Computed values

At the PET-OMAD-S (machine-learned potential) level, Cd2AsI in I-42d shows an enthalpy of formation of -0.3 eV/atom.

According to r2SCAN meta-GGA, TaNbCo10 in C2/m has a mass per unit volume of 10.23 g/cm^3, an average nearest-neighbour interatomic distance of 2.458 Å, a lattice constant a of 7.124 Å, a unit cell dimension b of 7.147 Å, a unit cell dimension c of 5.785 Å and a conventional unit-cell parameter β of 107.9 degrees.

According to HSE06 hybrid DFT, Na4BaP2 in R-3m has a mass per unit volume of 2.735 g/cm^3, an average nearest-neighbour interatomic distance of 2.952 Å, a lattice constant a of 4.881 Å, a unit cell dimension c of 25.72 Å and an average nearest-neighbor distance at the 14-coordinate Ba site of 3.544 Å.

According to r2SCAN meta-GGA, tetragonal silver bromide (AgBr) in P4$_{2}$/mnm has a static relative permittivity of 6. As measured, AgBr (rock salt, Fm-3m) has a static permittivity of 12.2.

According to DFT-LDA, trigonal ordered Sn$_{0.125}$Si$_{0.375}$Ge$_{0.5}$ in P3m1 (pressure: 1.5 GPa) has an average volume per atom of 22 Å³ per atom.

According to EAM (force field), cubic TiPd$_{7}$ intermetallic in Fm$\bar{3}$m (+3% isotropic strain within the (001) plane) has a lowest zone-centre optic mode frequency (negative when imaginary) of 52.13 1/cm.

At the r²SCAN+SOC level, trigonal TiZrSe$_{2}$Te$_{2}$ in P3m1 shows a mean density of states in a window of roughly ±0.2 eV centred on E$_{F}$ of 0.302 states/eV per atom.

According to r2SCAN meta-GGA, tetragonal TaVCu$_{6}$Zn$_{4}$ intermetallic in I4/mmm has a lowest zone-centre optic mode frequency (negative when imaginary) of 87.71 1/cm.

According to PBEsol+SOC, monoclinic scandium niobium vanadium oxide (Sc$_{2}$NbVO$_{7}$) in Cm has a net magnetization of 0.2 μB per atom.

According to HSE12+SOC, rhombohedral hafnium tantalum vanadium nitride (Hf$_{2}$TaV$_{3}$N$_{6}$) in R32 (fixed Hf$_{2}$TaNb$_{3}$N$_{6}$ cell) has a calculated band gap E$_{g}$ of 0.0 eV.

At the r²SCAN+SOC level, Sn3CdSSe3 in R3m (remark: doubtful: it includes the strain energy of another functional's geometry) shows an enthalpy of formation of -0.5 eV/atom.

At the r2SCAN meta-GGA level, CsK2In2I5 in C2/m shows an average ε$_{∞}$ of 3.783 and a directionally averaged long-wavelength refractive index of 1.945.